Simulation summary

At the the static χ⁽²⁾, static, by perturbation theory level, TiBeCs$_2$O$_4$ (Pnma) shows a largest static d for like polarisations of 0.00 pm/V and a powder-averaged static d of 0.00 pm/V.
According to r2SCAN, static, by perturbation theory, Cs$_2$AsF$_5$ (I4mm) has a largest static d for like polarisations of 1.02 pm/V and a powder-averaged static d of 0.45 pm/V.
According to the static χ⁽²⁾, static, by perturbation theory, ZnAgPO$_4$ (P2$_1$/c) has a largest static d for like polarisations of 0.00 pm/V and a powder-averaged static d of 0.00 pm/V.